DFT results

Mn2Zn2N (space group P4/mmm) / MACE-MPA-0 (machine-learned potential) / formation energy per atom 0.3 eV per atom
Pt2Pd2GeSi3 (space group Pm) / LDA / formation energy per atom -0.6 eV per atom
KNaBeGeI6 (space group R3) / HSE06 / formation energy per atom -0.9 eV per atom
MoCoPt2 (space group P4/mmm, No. 123) / WC (remark: doubtful: it includes the strain energy of another functional's geometry) / formation energy per atom -0.1 eV per atom
NbMo3Se2Te6 (space group P3m1) / vdW-DF2 / formation energy per atom -0.3 eV per atom
InAlPAs (space group Pmn21, No. 31) / PBEsol / formation energy per atom -0.3 eV per atom
FePtCuNi2 (space group Pm), Pm order with 47% unlike pairs / PBEsol / formation energy per atom 0.0 eV per atom
Cu2Nb2O7 (space group C2/m, No. 12) / r2SCAN / formation energy per atom -2.1 eV per atom
RuAsTe (space group P21, No. 4) / PET-OMat-S (machine-learned potential) / formation energy per atom -0.3 eV per atom
SrTiSb2 (space group R-3m, No. 166) / RPA@r2SCAN / formation energy per atom -0.8 eV per atom
As8Te3 (space group R-3m, No. 166) / r2SCAN (remark: doubtful: it includes the strain energy of another functional's geometry) / formation energy per atom 0.1 eV per atom
AuZn2Ga (space group P4/mmm, No. 123) / RPA@r2SCAN / formation energy per atom -0.1 eV per atom
Zr2MnIr2CuAl2 (space group P-4m2, No. 115) / MACE-MPA-0 (machine-learned potential) / formation energy per atom -0.6 eV per atom
Ni5BiIn9 (space group P31m, No. 157) / r2SCAN / formation energy per atom 0.0 eV per atom
CdY2Cu2 (space group P4/mbm, No. 127) / r2SCAN-L (remark: doubtful: it includes the strain energy of another functional's geometry) / formation energy per atom -0.3 eV per atom
In5Al3P4Sb4 (space group R3m, No. 160) / mBEEF (remark: doubtful: it includes the strain energy of another functional's geometry) / formation energy per atom -0.3 eV per atom